Calculated properties

Crystal	Case	Method	Remark	Stable charge with the Fermi level at the VBM of GaN [e]	Stable charge with the Fermi level at the CBM of GaN [e]
an N vacancy near the interface of pseudomorphic Al0.25Ga0.75N on GaN(0001)	1.6 Å into the Al0.25Ga0.75N from interface 2, the N face, (000-1), of GaN against Al0.25Ga0.75N	TASK	one site in one model; shallow levels aren't counted	1	-1
an O vacancy near the interface of SiO2 on GaN(1-100)	1.5 Å into the amorphous SiO2 from interface 1, at a site bonded to 2 Si	r2SCAN	one site in one model; shallow levels aren't counted; the defect moves or rebonds away from this site	2	0.00
Fe on Ga's site with added H near the interface of Al2O3 on GaN(0001)	3.4 Å into the GaN from interface 1, the Ga face, (0001), of GaN against Al2O3	HSE06	one site in one model; shallow levels aren't counted; the passivant doesn't stay bonded at the defect; its depth differs with its charge	1	0.00